First-principles data

Q: What does r2SCAN meta-GGA give for Pt$_{\mathrm{Si}}$ in TiSi$_{2}$ (space group Cmcm, orthorhombic) (the 4c Si site whose nearest neighbor is Si at 2.51 Å) (remark: not checked against measurements)?
A: The formation energy relative to the most stable Pt site in the extreme Ti-rich limit, where a native defect has zero formation energy is 0.00 eV, the formation energy relative to the most stable Pt site in the extreme Si-rich limit, where a native defect has zero formation energy is 0.00 eV and the formation energy relative to the most stable Pt site, at the midpoint of the chemical potential range is 0.00 eV.

Task: estimate the r2SCAN meta-GGA result for Pt$_{\mathrm{Ni}}$ in NiSi$_{2}$ (space group Fm$\bar{3}$m, cubic) (remark: not checked against measurements; the real crystal may never be dilute in its defects).
Answer: formation energy relative to the most stable Pt site in the extreme Ni-rich limit, where a native defect has zero formation energy 0.40 eV, formation energy relative to the most stable Pt site in the extreme Si-rich limit, where a native defect has zero formation energy 0.00 eV and formation energy relative to the most stable Pt site, at the midpoint of the chemical potential range 0.00 eV